With DFT-r2SCAN, we obtain for MgPtIn5 (P4/mmm) a 400–700 nm absorption cross section per volume of a sphere in water in the small-particle limit of 8.9 μm²/μm³ and a 700–1350 nm absorption cross section per volume of a sphere in water in the small-particle limit of 2.0 μm²/μm³. Calculations on VS2 (R-3m) with r²SCAN+rVV10 yield a minimum vanadium–sulfur bond distance d_min of 2.36 Å.